First-principles data

r2SCAN run on cubic BaCuSi (barium copper silicide) [P213], (001) slab, 6.5 Å film finished: density of states within about 0.2 eV of the Fermi level = 0.521 states/eV per atom
LDA run on tetragonal Pd7CuP2 (palladium copper phosphide) [I4/mmm], (100) slab, 7.8 Å film finished: work function = 4.98 eV